r2SCAN predicts that SnBeN2 (#33) has a bulk modulus of 169 GPa.
PBEsol gives sodium niobium oxide (#7) a net magnetic moment of 0.0 μB per atom.
r2SCAN gives Al3Mg4ScB16 (#191) (spin-orbit: if heavy) a phonon-limited resistivity at 300 K along the best direction in r2SCAN, with any correction for spin-orbit coupling of 5.26 μΩ cm, a ratio of the highest to the lowest resistivity by direction in r2SCAN, with any correction for spin-orbit coupling of 3.99, a phonon-limited resistivity at 77 K by Ziman's formula of 0.19 μΩ cm, a rise of the phonon-limited resistivity with temperature at 300 K in r2SCAN, with any correction for spin-orbit coupling of 0.595 % per K, a Drude lifetime of the electrons at 300 K in r2SCAN, with any correction for spin-orbit coupling of 26.8 fs and a plasma energy in r2SCAN, with any correction for spin-orbit coupling of 5.11 eV.
derived from displacements and Berry phases for the dielectric response (r²SCAN+U) predicts that Fe5NbO10 (P-1) has a mean frequency of the polar vibrations of 173 cm⁻¹.
r²SCAN+U predicts that Co3Pb2BaGe3O12 (#173) (remark: with spin-orbit coupling) has an energy above competing phases of 34 meV/atom.
r²SCAN+D4 gives the (111) surface of Li2Ag4Te3 (P2/c) a surface energy of 0.3 J/m².
r2SCAN gives Au4Rb3 (#63) a ratio of the second-greatest to the greatest of the three principal plasma energies of 0.62, a share of sunlight that a flat surface absorbs of 58 %, a plasmonic quality −ε1/ε2 at 1064 nm of 0.32, a reflectance at 1064 nm of 43 % and a contrast of the reflectance between polarisations at 1064 nm of 46 points.
r²SCAN+rVV10 predicts that Mg2La4N4S (#164) has a bulk modulus of 116 GPa.
r²SCAN+rVV10 gives γ-indium monoselenide a theoretical least direct gap of 0.80 eV. Experimentally, it has a smallest direct gap of 1.35 eV (rhombohedral).
r2SCAN predicts that LaSbO (P21/m) has a formation energy of -2.5 eV per atom.
Boltzmann equation in the hybrid HSE06 gives ZrHf2N4 (#63) (temperature: 300) a mean lattice thermal conductivity at 300 K by the Boltzmann equation in HSE06 of 12.23 W/(m K), a lattice thermal conductivity in its worst direction at 300 K by the Boltzmann equation in HSE06 of 7.79 W/(m K), a ratio of the best direction's lattice thermal conductivity to the worst's at 300 K by the Boltzmann equation in HSE06 of 2.46, a mean width of the phonons, as a share of their frequency, at 300 K by the Boltzmann equation in HSE06 of 1.72 % and a share of the lattice thermal conductivity that is tunnelling between modes at 300 K by the Boltzmann equation in HSE06 of 4.00 %.
r²SCAN+rVV10 predicts that ThGd2CaAs4 (#65) has a volume of 26 Å³ per atom.
HSE06 gives BeSnB2O6 (#148) a theoretical least direct gap of 5.90 eV, a density of 4.83 g/cm³ and an energy above competing phases of 184 meV/atom.
r²SCAN+rVV10 gives Al5Ag3Se9 (#14) a bulk modulus of 42 GPa.
Boltzmann equation in PET-MAD, on a structure that the potential relaxed and DFT didn't gives Rh3SbS6 (#163) (temperature: 300) a share of the heat-carrying phonons' scattering that is by four-phonon collisions at 300 K by the Boltzmann equation in a learned potential of 7.9 %, a free path beyond which half of the heat is carried at 300 K by the Boltzmann equation in a learned potential of 13.4 nm, a lattice thermal conductivity along a at 300 K by the Boltzmann equation in a learned potential of 6.55 W/(m K), a lattice thermal conductivity along b at 300 K by the Boltzmann equation in a learned potential of 6.55 W/(m K) and a lattice thermal conductivity along c at 300 K by the Boltzmann equation in a learned potential of 1.62 W/(m K).
HSE06 gives Ga2InRu (#113) a theoretical band gap of 0.3 eV.
r2SCAN gives scandium monocarbide (#122) a net magnetic moment of 0.0 μB per atom.
r²SCAN+rVV10 gives Li2Ti6Zn (I4/mmm) a theoretical band gap of 0.0 eV.
r²SCANh gives NF3·HF (#8) a formation energy of -0.9 eV per atom.
strained cells' levels (r²SCAN, without spin-orbit coupling) gives Bi4Au3La3 (#220) (temperature: 900, bands: hse06, carriers: holes, doping: 19) a holes' deformation potential of 1.0 eV.
r²SCAN+rVV10 predicts that a (10-1)-oriented PSe surface (#14) has a surface energy of 0.1 J/m².
r2SCAN gives a (0001)-oriented TaNS surface (#166) a surface energy of 0.0 J/m².
r2SCAN gives actinium dihydride (#225) a formation energy of -0.7 eV per atom.
r2SCAN gives the (211) surface of RaAu (Pm-3m) a surface energy of 0.4 J/m².